First-principles data

Sc2Cu2Ga (P4/mbm) was studied in DFT (r2SCAN), where its scandium electric field gradient (Vzz) equals -2.46 ×10²¹ V/m², its η of the EFG at Sc equals 0.75, its size of the Sc NMR quadrupolar coupling CQ equals 13.1 MHz, its highest Sc NQR frequency equals 2.64 MHz, its copper electric field gradient (Vzz) equals 3.37 ×10²¹ V/m² and its η of the EFG at Cu equals 0.81. Within DFT (r2SCAN), In12GaSn3 (P4/mmm) is found to have a reflectivity at 450 nm of 88 %, a reflectivity at 550 nm of 89 %, a reflectivity at 633 nm of 88 % and a reflectivity at 650 nm of 87 %. V2O(BO3) (P2_1/c) was studied in r²SCAN+U, where its bulk elastic modulus equals 171 GPa. Within r²SCAN+U, Tl6NpCl12 (P-1) is found to have a per-atom electron population of the occupied Tl(6s) states of 1.8, a thallium 6s band centre (filled states only, valence band top at zero) of -3.29 eV, a per-atom electron population of the occupied Tl(6p) states of 0.8, a per-atom electron population of the occupied Np(6d) states of 2.1, a per-atom electron population of the occupied Np(5f) states of 3.8 and a neptunium 5f band centre (filled states only, valence band top at zero) of -1.49 eV. NiGa2Al6 (P-62m) was studied in DFT (r2SCAN), where its interband ε2 at 0.5 eV equals 55, its interband ε2 at 0.75 eV equals 52, its interband ε2 at 1 eV equals 52, its interband ε2 at 1.25 eV equals 42, its interband ε2 at 1.5 eV equals 52 and its interband ε2 at 2 eV equals 41. Within r²SCAN+rVV10 shifted to the HSE06 gap, CsHfCl5 (Immm) is found to have a refractive index at 589 nm for light polarized along a of 1.80, a refractive index at 589 nm for light polarized along b of 1.86 and a nc(589 nm) of 1.85. AuSn5As4 (I4/mmm) was studied in DFT (r2SCAN), where its hyperbolic spectral bandwidth Δ(ħω) equals 0.00 eV and its average imaginary part of the interband relative permittivity (800–2500 nm) equals 58. Within hybrid DFT (HSE06), CrSeBr (chromium selenide bromide) (P3m1) is found to have a theoretical Eg of 2.01 eV.